Calculated properties

baddeleyite-type HfO₂, complex of an yttrium dopant on a hafnium site and a zirconium dopant on a hafnium site, charge 0, spin 1/2, about C1 symmetry, nucleus: Y with 7 O at 2.16 to 2.37 Å, part of the defect, 2.37 Å from the atom with the most spin
functional: r2SCAN on HSE06 geometries
atomic spin population (Voronoi partitioning): -0.005 electrons